## freestanding (111)-oriented monoclinic ZrO2 (P21/c) thin film with a thickness of 5 cation layers, adsorbate density 3 NH3/49 Å² on each face
r²SCAN+rVV10 results
remark: not checked against measurements
average bond length d_avg in cation layer 1 from the surface (mean of both sides of the slab): 2.146 Å
average bond length d_avg in cation layer 2 from the surface (mean of both sides of the slab): 2.141 Å
average bond length d_avg in cation layer 3 from the surface (mean of both sides of the slab): 2.142 Å

## freestanding (010)-oriented antipolar Pbca Hf0.5Zr0.5O2 thin film with a thickness of 8 cation layers, indices in the a, b, c = 10.0, 5.2, 5.1 Å setting, Hf/Zr alternating plane by plane, adsorbate-free
r²SCAN+rVV10 results
remark: not checked against measurements
mean metal–ligand bond distance ⟨d⟩ in metal layer 1 numbered from the termination with the higher vacuum level: 2.050 Å
mean metal–ligand bond distance ⟨d⟩ in metal layer 2 numbered from the termination with the higher vacuum level: 2.134 Å
mean metal–ligand bond distance ⟨d⟩ in metal layer 3 numbered from the termination with the higher vacuum level: 2.140 Å
mean metal–ligand bond distance ⟨d⟩ in metal layer 4 numbered from the termination with the higher vacuum level: 2.141 Å
mean metal–ligand bond distance ⟨d⟩ in metal layer 5 numbered from the termination with the higher vacuum level: 2.141 Å
mean metal–ligand bond distance ⟨d⟩ in metal layer 6 numbered from the termination with the higher vacuum level: 2.141 Å